Simulation summary

two-step thermal ALD recipe for Ru on Ru(0001) (Ru(CH3)Cp(CO)2 → N2O), doses: 10 Pa for 2 s then 100 Pa for 10 s, with 5 s purges by a mean-field microkinetic model on rev-vdW-DF2 (worse than guessing on published processes) (remark: this model missed its lab check; the model has no sink for the precursor's carbon, so any that stays limits growth; no sign that the precursor is stable; rests on which adsorbates are assumed to crowd each other; the precursor may go on decomposing, so the real window may end far lower; the film may be impure) => ALD process window, max. temperature (50–400 °C scanned) 400 °C
thermal ALD of Rh on Rh(211) from Rh(C2H4)2Cp, then NH3, doses: 10 Pa for 2 s then 100 Pa for 10 s, with 5 s purges by a mean-field microkinetic model on RPBE//rev-vdW-DF2 (worse than guessing on published processes) (remark: this model missed its lab check; every site acts as a step edge in the model; the precursor already loosens a ligand as it lands; the model has no sink for the precursor's carbon, so any that stays limits growth; no sign that the precursor is stable) => ALD process window, max. temperature (50–400 °C scanned) 400 °C